SnGeO4, slab cut parallel to the (001) plane, thickness ≈ 8 Å, indexed as {101} in the underlying tetragonal cell, Se substituted for the outermost O; HSE06; IP: 5.90 eV
Cd2AsPSe6 [R3, No. 146], 2D sheet, 1 layer thick; rVV10 (remark: doubtful); IP: 5.89 eV
Ga3P3H2 [R3m], sheet, 1 layer; LDA (remark: doubtful); IP: 3.65 eV
HfSn3O8 [Cmmm, No. 65], (010) slab, film thickness 10.3 Å; r2SCAN; IP: 7.47 eV
matlockite PbFCl, (100) slab, film thickness 4.1 Å; HSE06; IP: 7.74 eV
HfPtGe2 [Pmn21, No. 31], (100) slab, film thickness 3.9 Å; rev-vdW-DF2; IP: 4.39 eV
strontium hydride, slab cut parallel to the (111) plane, ~10 Å thick; PBE; IP: 4.19 eV
wurtzite indium antimonide, (10-10) slab, film thickness 4.0 Å; HSE06; IP: 5.23 eV [observed: InSb (F-43m): ionisation energy 4.77 eV (photothreshold)]
TiGe2O6 [C2, No. 5], (001) slab, film thickness 5.9 Å; PBE; IP: 7.78 eV
YBiI6 [R3], sheet, 2 layers; PBE+D3(BJ); IP: 6.44 eV
SnGeSiN4 [P21/m, No. 11], (010) slab, film thickness 4.7 Å; PBE+D3(BJ); IP: 5.78 eV
GeAsSe [Pnna], sheet, 3 layers; vdW-DF-cx; IP: 5.62 eV